{"formula": "Re_3 cluster on β-Si3N4(10-10) with 4.5 NH2 and 4.5 NH groups per nm²", "case": "adsorption only, no surface reaction", "xc": "rev-vdW-DF2", "remark": "the same calculation in r2SCAN+rVV10 missed its lab check; may include a change of the surface itself; rests on an intact structure that is metastable against reacting with the surface; the program warned about an electronic state; the flat form isn't level", "heaped or upright minus flat-lying energy difference [eV]": -0.04}
{"formula": "a 5-atom Ni cluster on monolayer 1T-PtSe2", "case": "unreacted with the surface", "xc": "r²SCAN+rVV10", "remark": "this method missed its lab check; rests on an intact structure that is metastable against reacting with the surface; the heaped form may be barely stable, or a saddle; the flat form isn't level", "heaped or upright minus flat-lying energy difference [eV]": 0.02}
{"formula": "Zn_2 on hydroxylated monoclinic HfO2(-111), terminal OH density 2.3 nm⁻², bridging OH density 2.3 nm⁻²", "case": "adsorption only, no surface reaction", "xc": "HSE06+D3(BJ)//r²SCAN+rVV10", "remark": "the same calculation in r2SCAN+rVV10 missed its lab check; the heaped form may be barely stable, or a saddle", "heaped or upright minus flat-lying energy difference [eV]": 0.29}
{"formula": "cluster of 5 Re atoms on the clean rutile TiO2(110) surface", "case": "adsorption only, no surface reaction", "xc": "GGA-PBEsol", "remark": "the same calculation in r2SCAN+rVV10 missed its lab check; depends on the slab's thickness", "heaped or upright minus flat-lying energy difference [eV]": -1.94}
{"formula": "a 3-atom Al cluster on monolayer MoSe2", "case": "unreacted with the surface", "xc": "r²SCAN+rVV10", "remark": "this method missed its lab check", "heaped or upright minus flat-lying energy difference [eV]": 0.28}